| Crystal | System | Theory | Remark | Mean reaction energy (from zero up to this coverage) [eV] |
|---|---|---|---|---|
| initially bare tetragonal SrTiO3(001), TiO2-ended, after replacing 14.9 O per nm² by S | reaction O(surface) + 1/2 S2(g) → S(surface) + 1/2 O2(g), surface area of 1.21 nm² per cell | r²SCAN+rVV10 | not checked against measurements; a rebuilt layer, which a real surface needn't reach | 1.92 |